crystal & symmetry & theory & result \\
\hline
SbKr$_{3}$F$_{11}$ & P$\bar{1}$, triclinic & r2SCAN+rVV10 & mean Bader atomic volume of antimony 8.1 Å^3; mean Bader atomic volume of krypton 22.8 Å^3; mean Bader atomic volume of fluorine 15.1 Å^3 \\
Zr$_{2}$TiNi$_{4}$As$_{4}$ & Pm, monoclinic & r²SCAN & mean Bader atomic volume of zirconium 13.6 Å^3; mean Bader atomic volume of titanium 10.6 Å^3; mean Bader atomic volume of nickel 13.0 Å^3; mean Bader atomic volume of arsenic 20.6 Å^3 \\
Hf$_{4}$ZnGe & P4/mcc, tetragonal & r²SCAN & mean Bader atomic volume of hafnium 18.7 Å^3; mean Bader atomic volume of zinc 19.6 Å^3; mean Bader atomic volume of germanium 21.4 Å^3 \\
MgNiSi2 & Cmcm & r²SCAN & mean Bader atomic volume of magnesium 5.5 Å^3; mean Bader atomic volume of nickel 15.5 Å^3; mean Bader atomic volume of silicon 17.2 Å^3 \\
VNiRhGa & I$\bar{4}$m2, tetragonal & r²SCAN & mean Bader atomic volume of vanadium 9.6 Å^3; mean Bader atomic volume of nickel 12.3 Å^3; mean Bader atomic volume of rhodium 17.0 Å^3; mean Bader atomic volume of gallium 12.2 Å^3 \\
FrSb$_{2}$S$_{4}$ & P$\bar{1}$, triclinic & r2SCAN+rVV10 & mean Bader atomic volume of francium 38.9 Å^3; mean Bader atomic volume of antimony 23.9 Å^3; mean Bader atomic volume of sulfur 28.8 Å^3 \\
AgIn$_{2}$ & I4$_{1}$/amd, tetragonal & r²SCAN & mean Bader atomic volume of silver 20.2 Å^3; mean Bader atomic volume of indium 23.7 Å^3 \\
LaRuGa$_{4}$ & Pmma, orthorhombic & r²SCAN & mean Bader atomic volume of lanthanum 22.4 Å^3; mean Bader atomic volume of ruthenium 19.8 Å^3; mean Bader atomic volume of gallium 18.0 Å^3 \\
Pd$_{6}$AuSn & P4/mmm, tetragonal & r²SCAN & mean Bader atomic volume of palladium 15.6 Å^3; mean Bader atomic volume of gold 17.6 Å^3; mean Bader atomic volume of tin 15.1 Å^3 \\
YbPdZn & Pnma, orthorhombic & r²SCAN & mean Bader atomic volume of ytterbium 16.5 Å^3; mean Bader atomic volume of palladium 24.4 Å^3; mean Bader atomic volume of zinc 16.9 Å^3 \\
Rb$_{4}$AgPu$_{3}$O$_{12}$ & I4/m, tetragonal & r2SCAN+U & mean Bader atomic volume of rubidium 22.8 Å^3; mean Bader atomic volume of silver 18.4 Å^3; mean Bader atomic volume of plutonium 13.6 Å^3; mean Bader atomic volume of oxygen 14.4 Å^3 \\
CrGe$_{2}$F$_{6}$ & C2/c, monoclinic & r2SCAN+U+rVV10 & mean Bader atomic volume of chromium 10.4 Å^3; mean Bader atomic volume of germanium 17.5 Å^3; mean Bader atomic volume of fluorine 13.6 Å^3 \\